When Ag2MgGaF7 weberite is calculated with r²SCAN, the energy above hull is 0.0 meV/atom, the cohesive energy is 4.05 eV/atom and the density is 5.19 g/cm³.
We ran r²SCAN on Zr3AlN [Cmcm, #63] (temp. 600 K) (remark: metallic, and in good metals electrons carry most of the heat; by r2SCAN, their part is 23 W/(m K) at 300 K; the lattice part leaves out scattering by electrons, so may be too high) and found that its lattice thermal conductivity (a) is 8.9 W/(m K), its lattice thermal conductivity (b) is 6.0 W/(m K) and its lattice thermal conductivity (c) is 8.3 W/(m K).
When the Si 2p core level of Ag2ZnSiSe4 [I-4, #82] (reference: silicon, in space group 227) is calculated with r²SCAN, the binding energy from the valence band top is 100.50 eV, the binding energy shift is 1.71 eV, the initial state part of the shift is 1.49 eV and the screening part of the shift is 0.22 eV.
When Ba4NiO6 [R-3c, #167] (temp. 300 K) is calculated with r2SCAN+U, the median free path (heat carriers) is 31 nm, the median speed (heat carriers) is 2.2 km/s and the median lifetime (heat carriers) is 12 ps.
We ran r2SCAN and HSE06 on Gd2Ti2O7 [Cmc21, #36] (remark: signs depend on the cell's orientation) and found that its piezoelectric strain coefficient (d15) is -10.7 pC/N, its piezoelectric strain coefficient (d24) is 57.2 pC/N, its piezoelectric strain coefficient (d31) is 15.5 pC/N, its piezoelectric strain coefficient (d32) is 2.6 pC/N and its piezoelectric strain coefficient (d33) is -31.9 pC/N.
When Mg2Ge3O8 [C2/m] is calculated with r²SCAN, the percent change of axes for 1 percent of volume (a) is 0.39, the percent change of axes for 1 percent of volume (b) is 0.28 and the percent change of axes for 1 percent of volume (c) is 0.28.
When MgV5O12 [P1, #1] is calculated with r2SCAN+U and HSE06 (remark: signs depend on the cell's orientation), the piezoelectric stress coefficient (e21) is 0.04 C/m², the piezoelectric stress coefficient (e22) is 0.19 C/m², the piezoelectric stress coefficient (e23) is -0.17 C/m², the piezoelectric stress coefficient (e24) is 0.10 C/m², the piezoelectric stress coefficient (e25) is -0.10 C/m² and the piezoelectric stress coefficient (e26) is 0.05 C/m².
When Sr2Mn2O5 [Pbam, #55] is calculated with r2SCAN+U, the rms displacement at 298 K (O, a) is 0.088 Å, the rms displacement at 298 K (O, b) is 0.088 Å and the rms displacement at 298 K (O, c) is 0.076 Å.